{"formula": "bond cleavage in CH₃CH₂I* to yield C₂H₅* and I* on Ru(0001) with an acetylacetonate adlayer of 2.5 ligands nm⁻²", "case": "1.59 nm² cell, acac: acetylacetonate", "xc": "optB88-vdW//rev-vdW-DF2", "remark": "the same calculation in rev-vdW-DF2 missed its lab check on clean surfaces' barriers; the clean surface's cell may differ in width", "change in apparent activation energy relative to the clean surface, both measured from the gas phase [eV]": 0.18}